Simulation summary

orthorhombic Fe<sub>5</sub>CoPt<sub>4</sub> (space group Pmmm, no. 47), (110) surface, film 6.5 angstroms in thickness; DFT-HSE06 (remark: doubtful: the run may have ended in a false, metastable or unconverged electronic or spin state); electron work function 4.74 eV
Zr<sub>3</sub>TaSe<sub>8</sub>, two-dimensional (2D) nanosheet; r2SCAN+D3(BJ); electron work function 5.08 eV
hexagonal IrAl<sub>3</sub> (space group P6<sub>3</sub>/mmc, no. 194), (0001) surface, film 3.9 angstroms in thickness; r2SCAN+rVV10; electron work function 3.52 eV
orthorhombic Ag<sub>2</sub>Te<sub>3</sub> (space group Immm, no. 71), (001) surface, film 14.9 angstroms in thickness; DFT-HSE06; electron work function 5.13 eV
Ag2CuIn4 (space group C2/m), (001) surface, 10.8 Å film; DFT-r2SCAN; electron work function 4.01 eV
NbFe2In (space group Fm-3m), (110) surface, 4.3 Å film; HISS (remark: doubtful: this k-mesh is coarse for a metal); electron work function 4.45 eV
HfCo<sub>6</sub>Zn<sub>5</sub>, (010) surface slab, roughly 12 Å in thickness, a {110} face of the cubic parent, outermost zinc substituted with lithium; HISS (remark: doubtful); electron work function 3.00 eV
SrCa<sub>2</sub>Zn<sub>2</sub>, (100) surface slab, around 9 Å in thickness, indices relative to the ordered structure's axes, outermost Ca exchanged for Ba; GAM; electron work function 2.48 eV